Calculations on an isolated Mo adatom on Ta(110) with 25% Ir in the top layer with r²SCAN+rVV10 (remark: the added element's arrangement is assumed) yield a d_min(adatom–Ta) at the saddle point of the lowest-energy hopping path of 2.40 Å, an adatom height at the transition state of the easiest hop, relative to the clean surface's outermost atom of 1.87 Å, a QTAIM (Bader) charge at the saddle point of the lowest-barrier hop of -0.27 e and a magnitude of the adatom's Hirshfeld spin moment at the transition state of the lowest-barrier hop of 1.41 μ_B.